DFT results

SnPbSi₂O₈ (space group Imm2, orthorhombic)
functional: HSE06@PBE
theoretical direct band gap: 3.087 eV

calcium metatantalate (space group P4₂/mnm, tetragonal)
functional: PBE0@PBE
theoretical direct band gap: 5.073 eV